Computed values

When Zr2GeSiS2 [P-4m2] (+1.6% biaxial strain in the (001) plane, other dimensions held) is calculated with LAK, the E(ε) − E(0) is 8.308 meV atom⁻¹ and the ⟨σ∥⟩ (tension positive) is 4.590 GPa. When orthorhombic GaAlBN3 [No. 63] is calculated with HSE06@PBE, the calculated energy band gap is 3.60 eV.